{"formula": "clean TiN (100) facet", "case": "bis(ethylcyclopentadienyl)ruthenium adsorbed on a full inhibitor layer of (dimethylamino)dimethyl(octyl)silane (bound by SiMe2(nOct)(NMe2) → SiC12H28N* + ½ H2; 1.1 per nm²), 1.78 nm² supercell, gas pressure 10 Pa", "xc": "transition-state theory on r2SCAN+rVV10", "remark": "not checked against measurements; its electronic state is in doubt; with estimated vibrations", "log10 of the equilibrium fractional coverage by the intact molecule, ignoring reactions (250 °C)": -8.6}
{"formula": "Si0.5Ge0.5(100)-(2×1), with one H on each dimer atom", "case": "B2H6 adsorbed, 1.22 nm² cell", "xc": "rev-vdW-DF2//r2SCAN+rVV10", "remark": "not checked against measurements; one random arrangement of the alloy", "molecular adsorption energy (negative if bound) [eV]": -0.20}
{"formula": "Cu2O(100) surface with 5.6 bridging OH per nm² (a model of copper's native oxide), on which O-H* + MoO2Br2 has given O-MoO2Br* + HBr, carrying that product", "case": "H2 adsorbed, 1.43 nm² supercell, gas pressure 10 Pa", "xc": "transition-state theory on optB88-vdW//r2SCAN+rVV10", "remark": "not checked against measurements", "log10 of the equilibrium fractional coverage by the intact molecule, ignoring reactions (250 °C)": -6.9}
{"formula": "bare (0001) face of ruthenium", "case": "reaction HfCl4 → HfCl4* (between the inhibitors) at a full inhibitor layer of (dimethylamino)dimethyl(octyl)silane (bound by SiMe2(nOct)(NMe2) → SiC12H28N* + ½ H2; 1.9 per nm²), 1.57 nm² supercell, gas pressure 10 Pa", "xc": "transition-state theory on rev-vdW-DF2//r2SCAN+rVV10", "remark": "not checked against measurements; from a constrained structure, not a true saddle; the inhibitors move aside, over an unknown barrier; the top may be a constrained point on the way into the layer; with estimated vibrations", "log10 of the net rate per site in s⁻¹, ignoring competing reactions (150 °C)": 3.7, "log10 of the net rate per site in s⁻¹, ignoring competing reactions (250 °C)": 2.9, "log10 of the net rate per site in s⁻¹, ignoring competing reactions (350 °C)": 1.7}
{"formula": "Si(100)-(2×1), with one H on each dimer atom, carrying the product of Ru(chd)(CO)3 → Ru(chd)(CO)2* + CO", "case": "reaction RuH(chd)(CO)2* + H2 → RuH2(CO)2(chd·H)*, 1.18 nm² supercell", "xc": "r2SCAN+rVV10", "remark": "other bonds change too", "length of the new H-C bond in the product [Å]": 1.19, "length of the new Ru-H bond in the product [Å]": 1.66}
{"formula": "bare Cu(111)", "case": "reaction Ru(EtCp)2 → Ru(EtCp)* + EtCp* (Ru(EtCp)2 = bis(ethylcyclopentadienyl)ruthenium) at a full inhibitor layer of 1,2-ethanedithiol (bound by ethanedithiol → C2H5S2* + ½ H2; 6.1 per nm²), less one molecule per cell,, 1.48 nm² cell", "xc": "optB88-vdW//r2SCAN+rVV10", "remark": "not checked against measurements; a surface atom is drawn up, over an unknown barrier; from a constrained structure, not a true saddle; the reference layer relaxed to a lower form", "transition-state energy (relative to the separated reactants) [eV]": 2.35, "activation barrier (from the adsorbed state) [eV]": 3.40}
{"formula": "amorphous SiO2 with 4.1 OH per 100 Å² of surface", "case": "bis(hexafluoroacetylacetonato)copper adsorbed on a full inhibitor layer of (dimethylamino)trimethylsilane (bound by SiMe3(NMe2) + H* → SiC3H9* + C2H7N; 2.8 per nm²), 1.45 nm² supercell, gas pressure 10 Pa", "xc": "transition-state theory on rev-vdW-DF2//r2SCAN+rVV10", "remark": "not checked against measurements; crowded by its periodic images; one patch of a glass that a learned potential made; the slab has a lower form; with estimated vibrations", "log10 of the equilibrium fractional coverage by the intact molecule, ignoring reactions (250 °C)": -8.9}
{"formula": "bare (110) face of tungsten", "case": "dimethylbis(methylcyclopentadienyl)hafnium adsorbed on a full inhibitor layer of acetic acid (bound by AcOH → C2H3O2* + ½ H2; 7.4 per nm²), less one molecule per cell,, 1.48 nm² supercell", "xc": "optB88-vdW//r2SCAN+rVV10", "remark": "not checked against measurements; its electronic state is in doubt", "molecular adsorption energy (negative if bound) [eV]": -0.61}
{"formula": "bare (0001) face of cobalt", "case": "reaction CoCp2 → Co(C5H5)* + C5H5* (CoCp2 = bis(cyclopentadienyl)cobalt) at a full inhibitor layer of butanethiol (bound by BuSH → C4H9S* + ½ H2; 6.1 per nm²), less one molecule per cell,, 1.47 nm² supercell, gas pressure 10 Pa", "xc": "transition-state theory on rev-vdW-DF2//r2SCAN+rVV10", "remark": "not checked against measurements; a surface atom is drawn up, over an unknown barrier; from a constrained structure, not a true saddle; its electronic state is in doubt; the inhibitors move aside, over an unknown barrier; with estimated vibrations", "log10 of the rate constant of the reaction from the adsorbed state in s⁻¹ (250 °C)": -32.3}
{"formula": "chlorinated monoclinic HfO2(-111) slab with a terminal Cl density of 2.3 nm⁻² and a bridging Cl density of 6.9 nm⁻²", "case": "RuO4 adsorbed, 1.31 nm² supercell, gas pressure 10 Pa", "xc": "transition-state theory on optB88-vdW//r2SCAN+rVV10", "remark": "not checked against measurements; includes the strain of a crowded layer", "log10 of the equilibrium fractional coverage by the intact molecule, ignoring reactions (250 °C)": -8.1}
{"formula": "bare Mo(110)", "case": "reaction [C4H9S]* + ZnEt2 → Et* + [C4H9S]ZnEt (ZnEt2 = diethylzinc) at a full inhibitor layer of butanethiol (bound by BuSH → C4H9S* + ½ H2; 5.9 per nm²), 1.54 nm² cell, gas at 10 Pa", "xc": "transition-state theory on rev-vdW-DF2//r2SCAN+rVV10", "remark": "not checked against measurements; from a constrained structure, not a true saddle; the products lie above the transition state; the top may be a constrained point on the way into the layer; with estimated vibrations", "log10 of the net rate per site in s⁻¹, ignoring competing reactions (150 °C)": -27.5, "log10 of the net rate per site in s⁻¹, ignoring competing reactions (250 °C)": -21.8, "log10 of the net rate per site in s⁻¹, ignoring competing reactions (350 °C)": -18.2}
{"formula": "bare cubic TaN(100), distorted", "case": "reaction Ru(EtCp)(dmpd) → C14H19Ru* + H* (by C-H scission, with the H going to the surface's N; Ru(EtCp)(dmpd) = (2,4-dimethylpentadienyl)(ethylcyclopentadienyl)ruthenium), 1.54 nm² supercell", "xc": "RPBE//r2SCAN+rVV10", "remark": "r2SCAN+rVV10 missed its lab check on barriers; a higher saddle may lie on the way; a structure isn't fully relaxed; its electronic state is in doubt; the ideal slab's distortion is peculiar to this cell", "transition-state energy (relative to the separated reactants) [eV]": 1.44}
{"formula": "amorphous Si3N4 with 4.3 F and 4.3 NH per nm²", "case": "reaction N-H* + Hf(MeCp)2Me(OMe) → N-Hf(MeCp)2Me* + MeOH (Hf(MeCp)2Me(OMe) = methoxo(methyl)bis(methylcyclopentadienyl)hafnium), 1.16 nm² cell, gas at 10 Pa", "xc": "transition-state theory on r2SCAN+rVV10", "remark": "this method missed its lab check on sticking probabilities; its edge-sharing tetrahedra may be unusually reactive; one patch of a glass that a learned potential made; the slab has a lower form; with estimated vibrations", "Arrhenius activation energy of the reaction from the adsorbed state (250 °C) [eV]": 1.14, "log10 of the prefactor of the reaction from the adsorbed state in s⁻¹ (250 °C)": 11.4, "log10 of the rate constant of the reaction from the adsorbed state in s⁻¹ (250 °C)": 0.4, "log10 of the reverse rate constant in s⁻¹ (250 °C)": 6.3, "log10 of the reaction probability per collision (250 °C)": -9.8}